crystal & space group & theory & free-carrier plasma energy without interband screening [eV] & minimum unscreened plasma energy over polarizations [eV] & lowest volume plasmon energy Ep [eV] & Q_LSP (−ε′/ε″) at 633 nm & αs (opaque sample) [%] & visible transmittance T_vis at a film thickness of 10 nm [%] \\
\hline
SrRhPdBi2 & P21/m & r2SCAN+rVV10 & 3.99 & 1.65 & 11.04 & 0.37 & 42 & 41 \\
BaMg2Ir & No. 63 & r2SCAN meta-GGA & 3.67 & 3.15 & 7.74 & 0.25 & 45 & 33 \\